Computed values

crystal	space group	system	functional	remark	result
the reaction Al(C2H5)2Cl* → Al(C2H5)2* + Cl* on Al-terminated Ni2Al3(10-11)	-	-	harmonic transition-state theory on rev-vdW-DF2	this method missed its lab check on barriers	log10 k_f(200 °C) in s⁻¹ 9.1; log10 k_f(300 °C) in s⁻¹ 9.6; log10 k_f(400 °C) in s⁻¹ 10.0; log10 k_b (s⁻¹ per site, unit coverages) at 300 °C 8.6; log10 of the fraction of gas-phase collisions with the surface that lead to reaction at 300 °C 0.0
regular Hf-O bond near the interface of HfO2/nitrided SiO2 on Si(001)	-	1.1 Å into the amorphous SiO2 from interface 2, the first interface of SiO2 with HfO2, total charge 0, reaction: Hf-O + HF → Hf-F + H-O	r2SCAN	one path at one site in one model; may include a change elsewhere in the stack; no saddle lies above both ends; not checked against measurements	ΔE_TS vs. neutral site + HF(g) 1.31 eV
ZrC	Fm-3m	dissolved Re, rich limits set by the pure elements or spontaneous vacancies, ignoring other compounds	RPBE on r²SCAN geometries	not checked against measurements	Q_int (equilibrium, Zr-rich, from the most stable site) 6.92 eV; Q_int (equilibrium, C-rich, from the most stable site) 7.79 eV
Mn substituting for Ru at the coincidence interface of RuAl(110) with N-terminated TiN(111)	-	one solute atom per 1.64 nm², matched at 13:21 surface cells, rotated by 11.3°, TiN strained by 1.7% and -1.2%	r2SCAN	this method missed its lab check; an idealized interface, with no sites tried inside the TiN; the host has moments that may be an artifact	Rice-Wang change in cleavage work per impurity atom (negative when embrittling), impurity left on the TiN side of the cleaved interface -0.28 eV; ΔW_sep/A, solute on the TiN fracture surface -0.03 J/m²
heavily beryllium-doped 3C-SiC (F-43m, doping concentration 1.5×10²¹ cm⁻³, 3.12% Si-site substitution)	-	neutral dopant in a 3m configuration, repeated periodically, cell clamped at the dopant-free r2SCAN lattice, SO coupling ignored	HSE06 on r²SCAN geometries	not checked against measurements; another form is close in energy, and other methods may prefer it; its carriers are neither clearly free nor bound; the valence band edge is ill-defined	shift on doping of the fourth-lowest level into which the valence band edge splits (minority spin) 1.546 eV; spectral weight of the fourth-lowest level into which the valence band edge splits (minority spin) 8 %
3R-MoS2	-	substitutional potassium on the molybdenum site (K_{Mo}), chemical potentials referenced to the elemental phases	r²SCAN+rVV10 with HSE06 band edges	not checked against measurements	defect formation enthalpy with the Fermi energy at midgap 7.14 eV; most stable charge state with the Fermi level at midgap -1 e
H/Ge(111) at a coverage of one H on every top-layer Ge atom	-	etch step (*Ge)GeH2Cl → *GeH + GeHCl(g) (GeHCl leaving), 1.25 nm² supercell	HSE06-D3(BJ)//r²SCAN+rVV10	r2SCAN+rVV10 missed its lab check on barriers; the products lie above the transition state; the saddle covers only part of the step	activation barrier 1.62 eV; largest forward energy span between any two states of the reaction profile, including desorption 1.94 eV
the reaction SiHBr2* → SiHBr* + Br* on W(110)	-	-	harmonic transition-state theory on optB88-vdW//rev-vdW-DF2	the same calculation in rev-vdW-DF2 missed its lab check on barriers	log10 k_f(200 °C) in s⁻¹ 12.2; log10 k_f(300 °C) in s⁻¹ 12.2; log10 k_f(400 °C) in s⁻¹ 12.2; log10 k_b (s⁻¹ per site, unit coverages) at 300 °C 3.1
near-surface outward diffusion of atomic P in the Si-terminated IrSi(011) slab	-	lattice parameters b < a < c, 1.3 P atoms per nm², most stable site 2.15–4.3 Å deep → most stable site 0–2.15 Å deep	RPBE + harmonic transition-state theory on rescaled rev-vdW-DF2 geometries and vibrations	not checked against measurements; a whole plane shifted sideways, so it may depend on the slab's size; the saddle leads to a state with a displaced host atom	log₁₀ k (T = 200 °C, k in s⁻¹) 3.7; log₁₀ k (T = 300 °C, k in s⁻¹) 5.3; log₁₀ k (T = 400 °C, k in s⁻¹) 6.5
C2H6 adsorbed on bare TiN(111), ending in Ti	-	coverage 1.08 per nm², intact	rev-vdW-DF2	at best metastable, as a reacted form is lower in r2SCAN+rVV10	shortest bond from adsorbate C to surface Ti 2.75 Å
GaP	-	tellurium–vacancy defect pair (Te_{P}–V_{Ga}), charge -1, spin 1/2, about Cs symmetry, nucleus: P with 4 Ga at 2.36 to 2.38 Å, 3.79 Å from the atom with the most spin, mean of 2 alike	HSE06	-	net unpaired spin inside the atomic Voronoi polyhedron 0.044 electrons; s-projected spin magnetization within the atom's PAW sphere 0.002 electrons; N_p↑ − N_p↓ in the atom's PAW sphere 0.027 electrons
InN	-	substitutional boron on the indium site (B_{In}), charge +1, 1 unpaired electron, off-site B, no free-carrier scattering, 1×10²⁰ cm⁻³, direction-averaged	r²SCAN + T-matrix and Boltzmann transport	this method missed its lab check on dopants that give free carriers; the defect's scattering is probably a little low; leaves out scattering by the defect's spin or reorientation	reduction in lattice thermal conductivity at 300 K 62 %; added lattice thermal resistivity Δ(1/κ_L) at 300 K 14 m K/kW
amorphous Ga-Zn oxide (Ga:Zn = 1:2)	-	O atom (neighbours Ga at 1.86 Å (which has 4 O), Zn at 2.01 Å (4 O), Zn at 2.01 Å (4 O), Zn at 2.18 Å (4 O); 2.73 Å from the defect) at an O vacancy (charge +2; the missing O was bonded to 4 Zn; nearest metals Zn at 2.1 Å, Zn at 2.4 Å, Zn at 2.5 Å, Zn at 2.9 Å and Ga at 3.0 Å)	LAK with a full core hole on r²SCAN geometries	such values missed their lab check; a learned potential made the glass; includes a lasting rearrangement of the glass	oxygen K-edge absorption threshold shift ΔE relative to the same atom in the absence of the defect -0.60 eV; E_centroid(with defect) − E_centroid(without defect) for the same atom's O K-edge absorption -0.07 eV
Ge dangling bond (backed by three O) with added NH2 near the interface of GeO2 on Ge(001)	-	3.6 Å into the a-GeO2 from interface 2	HISS	one site in one model; a nearby site is lower; a lower state of another sort isn't counted; the site was built around H, so may be tight; a lower structure may be missing; not checked against measurements	E_pass with N2 and H2 molecules, E_F at midgap of Ge, negative means exothermic -2.40 eV; passivation energy with NH3, releasing 1/2 H2 (negative if exothermic, Fermi level at Ge midgap) -1.17 eV
AlN	-	scandium–vacancy defect pair (Sc_{Al}–V_{N}), charge -2, spin 1/2, about C1 symmetry, nucleus: Al with 3 N at 1.93 to 1.96 Å, 2.77 Å from the atom with the most spin	PBEsol on HSE06 geometries	the isotropic part lacks core polarization	a_iso(²⁷Al) -10.4 MHz; b(²⁷Al) = (A_∥ − A_iso)/2 4.61 MHz
amorphous HfO2 layer between (001)-oriented TaN electrodes with an additional 4.8 oxygen atoms per square nanometre	-	Hf atom (bonded to 5 O at 2.03 to 2.29 Å and 1 N at 2.14 Å; bonded to the added N; 3.0 Å into the amorphous HfO2 from the electrode's outer plane) at N on O's site (2.1 Å into the amorphous HfO2 from the electrode's outer plane) in a stack	r²SCAN ΔSCF	atoms' shifts narrowly missed their lab check; one small model of the interface; the stack has a lower, rebuilt form; includes a wider rearrangement of the stack; the oxide's binding energies are probably too high	Hf 4f core-level shift relative to the free HfF4 molecule (solid BE from E_F, molecular BE from E_vac) -8.68 eV